DFT results

Cl/Si(001)-(2×1) with rebonded SB-type steps, reaction SiH4(g) + Cl* → SiH3* + HCl(g) (exchange with a surface group; the two bonds swap partners) at a surface Si atom that is rebonded to a step, 4.73 nm² surface cell by r²SCAN+rVV10 -> d_Si-Si (new bond, final state) 2.35 Å